Cs6TeSF2 in Fm-3m was studied in SevenNet-0+D3(BJ) (machine-learned potential), where its polycrystalline shear modulus in the Voigt-Reuss-Hill approximation equals 4.05 GPa, its Young's modulus E in the Hill approximation equals 11.29 GPa and its ω_max(Γ) of the simulation cell equals 208.3 1/cm. Within PET-MAD-S 1.6 (machine-learned potential), ordered Al0.75In0.25As in P-43m is found to have a polycrystalline shear modulus in the Voigt-Reuss-Hill approximation of 35.24 GPa, a Young's modulus E in the Hill approximation of 89.31 GPa, a mixing enthalpy with respect to F-43m InAs and F-43m AlAs of 12.66 meV per atom, a ν (Hill average) of 0.267, a calculated Vickers hardness (empirical relation) of 5.321 GPa and an aggregate compressional wave velocity V_P of 5.108 km s⁻¹. PdSeS in P2_1/c was studied in PET-MAD-S 1.6 (machine-learned potential) (remark: doubtful: it relaxed to a cell whose proportions differ from the given one's by over 8%), where its polycrystalline shear modulus in the Voigt-Reuss-Hill approximation equals 18.69 GPa and its Young's modulus E in the Hill approximation equals 46.63 GPa. Within PET-OMat-S (machine-learned potential), GaAl5PSb3As2 in Pm is found to have a polycrystalline shear modulus in the Voigt-Reuss-Hill approximation of 33.08 GPa, a Young's modulus E in the Hill approximation of 83.23 GPa, an ω_max(Γ) of the simulation cell of 374.1 1/cm and a mixing enthalpy with respect to Pm GaAl5PAs5 and Pm GaAl5PSb5 of 23.83 meV per atom.